Q: What does DFT (PBEsol) give for monoclinic Si4C (C2/m)?
A: The density of states within about 0.4 eV of the Fermi level is 0.189 states/eV per atom.